## Pb3Mg3Sb2WO14 (P321, #150)
GGA-PBE results
conduction-band effective mass: 1.01 m_0

## Ge2ZrTiO6 (Pmm2)
r²SCAN results
conduction-band effective mass: 0.42 m_0